{"compound": "AlIn3As3Sb", "space_group": "R3m", "method": "DFT (r2SCAN)", "formation energy per atom [eV per atom]": -0.34}
{"compound": "Ti2Cu5Pd", "space_group": "I4/mmm", "method": "DFT (r2SCAN)", "formation energy per atom [eV per atom]": 0.00}
{"compound": "RhRbO2", "space_group": "R-3m", "method": "SevenNet-0 (machine-learned potential)", "formation energy per atom [eV per atom]": -0.97}
{"compound": "NiPtLa2B2N2", "space_group": "P-4m2", "method": "hybrid DFT (HSE06)", "formation energy per atom [eV per atom]": -1.10}
{"compound": "Al3Hf6CN2", "space_group": "C2/m", "method": "DFT (r2SCAN)", "formation energy per atom [eV per atom]": -1.01}
{"compound": "BiInK2IBr5", "space_group": "P1", "method": "hybrid DFT (HSE06)", "formation energy per atom [eV per atom]": -1.25}
{"compound": "SnSr4Se5", "space_group": "R-3m", "method": "WC", "remark": "doubtful: it includes the strain energy of another functional's geometry", "formation energy per atom [eV per atom]": -1.74}
{"compound": "GaIn2P2As", "space_group": "C2", "method": "hybrid DFT (HSE06)", "formation energy per atom [eV per atom]": -0.38}
{"compound": "ordered Si0.5Ge2.5N4", "space_group": "Cc", "method": "vdW-DF-cx", "remark": "doubtful: it includes the strain energy of another functional's geometry", "formation energy per atom [eV per atom]": -0.28}
{"compound": "TiScB4", "space_group": "P6/mmm", "system": "1:1 superlattice", "method": "DFT (LDA)", "formation energy per atom [eV per atom]": -1.07}
{"compound": "GaAuZr2", "space_group": "Pmm2", "method": "hybrid DFT (HSE06)", "remark": "doubtful: it includes the strain energy of another functional's geometry", "formation energy per atom [eV per atom]": -0.52}
{"compound": "Mo2VNb", "space_group": "F-43m", "method": "RPA@r²SCAN", "formation energy per atom [eV per atom]": -0.08}